Simulation summary

GeP3 (R-3m), (10-11) surface, ending in GeP over 2 P | DFT-r2SCAN | tensile surface stress averaged over directions: -0.5 N/m
CaCl2·6H2O (P321), (0001) surface, ending in Cl over 3 H, from the bulk band edges | DFT-HSE06 | ionization potential: 9.17 eV